Simulation summary

perovskite SrZrO3:Sn (4 Sn_Zr per 8 f.u.), one quasi-random realization, no residual stress
functional: LDA
remark: not checked against measurements
energy with respect to 0.5 SrZrO3 + 0.5 SrSnO3 in their perovskite phases: -45.8 meV per formula unit